First-principles data

r2SCAN gives LaN<sub>2</sub>Sc in P6<sub>3</sub>/mmc, no. 194 a density of 6.14 g cm⁻³ and a cohesive energy per atom of 6.09 eV atom⁻¹.
r2SCAN+rVV10 gives the (010) surface plane of CaCdGe<sub>2</sub>N<sub>4</sub> in Pc, no. 7 (against: water) a semilocal IP of 4.51 eV and a depth of the conduction band minimum below the vacuum level in semilocal DFT of 2.63 eV.
r2SCAN+rVV10 gives GeSr<sub>4</sub>Te<sub>2</sub> in Pbam, no. 55 a net spin moment of 0.00 Bohr magnetons per atom.
r2SCAN gives AsCd<sub>2</sub>Ge<sub>2</sub>P<sub>3</sub> in C2, no. 5 a modulus of elasticity in shear of 37 GPa and a tensile modulus of 94 GPa.